According to HSE06, a F–Y defect pair (F_O–Y_Zr) in monoclinic zirconium oxide (charge +1, spin 1/2, on the O site with 3 Zr at a mean 2.09 Å, about C1 symmetry, nucleus: Zr with 7 O at 2.05 to 2.28 Å, 2.18 Å from the atom with the most spin) (remark: the isotropic part is numerically unsure by about 3 MHz; the isotropic part lacks core polarization) has an isotropic ⁹¹Zr hyperfine coupling a of 10.4 MHz.